Simulation summary

a-In-Ga-O (cation ratio In:Ga = 1:2), O atom (bonded to 3 Ga; to 1 In and 2 Ga without the defect; 3.17 Å from the defect) at an O vacancy (charge 0; the missing O was bonded to 3 Ga; nearest metals Ga at 1.4 Å, Ga at 1.6 Å, Ga at 2.3 Å, In at 3.2 Å and In at 3.7 Å) / DFT-r2SCAN (remark: not checked against measurements; a learned potential made the glass; includes a lasting rearrangement of the glass; with the core hole its sign may differ) / initial-state ΔBE(O 1s) vs. the O mean in the defect-free film 0.06 eV / change in the atom's initial-state O 1s binding energy on introducing the defect 0.05 eV
a-Ga-Zn-O (cation ratio Ga:Zn = 5:1), O atom (bonded to 2 Ga and 1 Zn; 3.60 Å from the defect) at an O vacancy holding two H (charge 0; as two H on metals; the missing O was bonded to 3 Ga; nearest metals Ga at 1.7 Å, Ga at 1.9 Å, Ga at 2.1 Å, Zn at 2.9 Å and Ga at 3.0 Å) / DFT-r2SCAN (remark: not checked against measurements; a learned potential made the glass; with the core hole its sign may differ) / initial-state ΔBE(O 1s) vs. the O mean in the defect-free film -0.37 eV / change in the atom's initial-state O 1s binding energy on introducing the defect -0.34 eV
a-Ga-Zn-O (cation ratio Ga:Zn = 1:2), O atom (bonded to 2 Ga and 1 Zn; 3.33 Å from the defect) at an O vacancy holding one H (charge -1; as H on metal; the missing O was bonded to 4 Zn; nearest metals Zn at 1.8 Å, Zn at 1.8 Å, Zn at 2.0 Å, Zn at 2.2 Å and Ga at 3.1 Å) / DFT-r2SCAN (remark: not checked against measurements; a learned potential made the glass; it may ionize in a larger cell; metals trap two of the electrons, and in HSE06 such forms are almost never as stable as charge +1; without the cell's charged background, about 0.2 eV higher per unit of positive charge; with the core hole its sign may differ) / initial-state ΔBE(O 1s) vs. the O mean in the defect-free film -0.47 eV / change in the atom's initial-state O 1s binding energy on introducing the defect -0.04 eV
amorphous InGaZnO_x (In/Ga/Zn molar ratio 2/3/1), O atom (bonded to 1 In and 2 Ga; 2.86 Å from the defect) at interstitial H (charge -1; as a hydroxyl; nearest metals Ga at 2.4 Å, Ga at 2.5 Å, In at 2.6 Å, Ga at 2.8 Å and In at 3.2 Å) / DFT-r2SCAN (remark: not checked against measurements; a learned potential made the glass; the structure isn't a minimum in HSE06; metals trap two of the electrons, and in HSE06 such forms are almost never as stable as charge +1; without the cell's charged background, about 0.2 eV higher per unit of positive charge; with the core hole its sign may differ) / initial-state ΔBE(O 1s) vs. the O mean in the defect-free film -0.01 eV / change in the atom's initial-state O 1s binding energy on introducing the defect -0.10 eV